{"compound": "Cs2SnPbCl6", "space_group": "P4/mmm", "system": "+1% biaxial strain in the (001) plane", "method": "DFT (PBEsol)", "strain component in the direction normal to (001) [%]": -0.288}
{"compound": "Cd2PtZn", "space_group": "P4/mmm", "system": "-1.2% (001) biaxial strain", "method": "DFT (PBEsol)", "strain component in the direction normal to (001) [%]": 1.329}
{"compound": "Ge5SiSn2", "space_group": "I-42m", "system": "+1% (001) biaxial strain", "method": "DFT (PBEsol)", "strain component in the direction normal to (001) [%]": -0.854}
{"compound": "MnS4Sr2", "space_group": "I4/mmm", "system": "+3.6% (001) biaxial strain", "method": "DFT (PBEsol)", "strain component in the direction normal to (001) [%]": -2.429}
{"compound": "ThCr2Si2-type As2LaPd2", "system": "+3% (001) biaxial strain", "method": "r2SCAN meta-GGA", "strain component in the direction normal to (001) [%]": -3.460}
{"compound": "GeSi4C5", "space_group": "I-4m2", "system": "+2.4% biaxial strain in the (001) plane", "method": "DFT (PBE)", "strain component in the direction normal to (001) [%]": -1.657}
{"compound": "BaHf2O6Sr", "space_group": "P4/mmm", "system": "-2% (001) biaxial strain", "method": "DFT (PBE)", "strain component in the direction normal to (001) [%]": 1.006}
{"compound": "CrN3NbZr", "space_group": "I4mm", "system": "-0.5% (001) biaxial strain", "method": "DFT (PBE)", "strain component in the direction normal to (001) [%]": 0.367}
{"compound": "Ba2O6PbSn", "space_group": "P4/mmm", "system": "-1.5% (001) biaxial strain", "method": "DFT (PBEsol)", "strain component in the direction normal to (001) [%]": 0.862}
{"compound": "AlNi6Pd", "space_group": "P4/mmm", "system": "-0.8% (001) biaxial strain", "method": "DFT (PBEsol)", "strain component in the direction normal to (001) [%]": 1.040}
{"compound": "HgP6Sn3Zn2", "space_group": "P-4m2", "system": "-3% (001) biaxial strain", "method": "DFT (PBE)", "strain component in the direction normal to (001) [%]": 2.910}
{"compound": "D022 Al3Ti", "space_group": "I4/mmm", "system": "+3% (001) biaxial strain", "method": "DFT (PBEsol)", "strain component in the direction normal to (001) [%]": -1.278}
{"compound": "CaPbTe2", "space_group": "P4/mmm", "system": "+1.6% (001) biaxial strain", "method": "DFT (PBE)", "strain component in the direction normal to (001) [%]": -0.365}
{"compound": "GeHfO8SiZr", "space_group": "I-4", "system": "-1.6% (001) biaxial strain", "method": "DFT (PBE)", "strain component in the direction normal to (001) [%]": 1.536}
{"compound": "Si3Sn", "space_group": "P-4m2", "system": "-0.8% biaxial strain in the (001) plane", "method": "DFT (PBE)", "strain component in the direction normal to (001) [%]": 0.630}
{"compound": "SrSbP", "space_group": "P4/nmm", "system": "+1.6% biaxial strain in the (001) plane", "method": "r2SCAN meta-GGA", "strain component in the direction normal to (001) [%]": -0.287}
{"compound": "Co4F3Li3O4", "space_group": "I4/mmm", "system": "-1% (001) biaxial strain", "method": "DFT (PBE)", "strain component in the direction normal to (001) [%]": 1.023}
{"compound": "AgAs2NiSr", "space_group": "I-4m2", "system": "+2% (001) biaxial strain", "method": "DFT (PBEsol)", "strain component in the direction normal to (001) [%]": -2.260}
{"compound": "HfSnTe4", "space_group": "I-4", "system": "+1.2% (001) biaxial strain", "method": "DFT (PBE)", "strain component in the direction normal to (001) [%]": -1.138}
{"compound": "Ti2GaAl", "space_group": "Pmmm", "system": "-1% biaxial strain in the (001) plane", "method": "DFT (PBE)", "strain component in the direction normal to (001) [%]": 0.813}
{"compound": "H2Hf2Pd", "space_group": "I4/mmm", "system": "+1.5% (001) biaxial strain", "method": "DFT (PBE)", "strain component in the direction normal to (001) [%]": -2.096}
{"compound": "Co2Mn3Ni", "space_group": "P4/mmm", "system": "+0.8% (001) biaxial strain", "method": "DFT (PBE)", "strain component in the direction normal to (001) [%]": -0.779}
{"compound": "Cs2RbTaO8", "space_group": "I-42m", "system": "+1% biaxial strain in the (001) plane", "method": "DFT-LDA", "strain component in the direction normal to (001) [%]": -0.680}
{"compound": "Ba2ISb", "space_group": "P4/mmm", "system": "+1.6% (001) biaxial strain", "method": "DFT (PBE)", "strain component in the direction normal to (001) [%]": -0.249}
{"compound": "Ba2O6SnZr", "space_group": "P4/mmm", "system": "+0.5% (001) biaxial strain", "method": "DFT (PBEsol)", "strain component in the direction normal to (001) [%]": -0.278}
{"compound": "MoO12W3", "space_group": "P4", "system": "-0.5% (001) biaxial strain", "method": "DFT (PBEsol)", "strain component in the direction normal to (001) [%]": 0.142}
{"compound": "Pb5STe4", "space_group": "I4/mmm", "system": "+0.75% (001) biaxial strain", "method": "DFT (PBE)", "strain component in the direction normal to (001) [%]": -0.113}
{"compound": "K2NiF4-type O4RuSr2", "system": "-1.5% (001) biaxial strain", "method": "DFT (PBEsol)", "strain component in the direction normal to (001) [%]": 0.848}
{"compound": "Ta5Nb5Si6", "space_group": "I-4", "system": "+2.4% biaxial strain in the (001) plane", "method": "DFT (PBE)", "strain component in the direction normal to (001) [%]": -1.674}
{"compound": "F4MgZn", "space_group": "Cmmm", "system": "-2.25% (001) biaxial strain", "method": "DFT-LDA", "remark": "doubtful", "strain component in the direction normal to (001) [%]": 2.054}
{"compound": "Mg3Na2P2S", "space_group": "P4/mmm", "system": "-0.8% (001) biaxial strain", "method": "DFT (PBEsol)", "strain component in the direction normal to (001) [%]": 0.320}
{"compound": "BaO6SrZr2", "space_group": "P4/mmm", "system": "-1% (001) biaxial strain", "method": "DFT (PBEsol)", "strain component in the direction normal to (001) [%]": 0.489}